Formula, Symmetry, Theory, Reflectance dip wavelength [nm], Reflectance at the dip [%]
ScRu2Al, P4/mmm, r2SCAN, 530, 27
Mg₂Ir₃Si, R-3m, r2SCAN, 450, 54
Hf3TiC2Se2, P3m1, r2SCAN, 400, 30
Hf₂GaAs₃, P-4m2, r2SCAN, 570, 40
V₄Mo₃Rh, Pmmm, r2SCAN, 400, 58
Zr2Ni3Al5, Cmc21, r2SCAN, 400, 45
Y₂MgRu₅B₂, P4/mbm, r2SCAN, 480, 38
CuAu2Al2, Pmmn, r2SCAN, 440, 42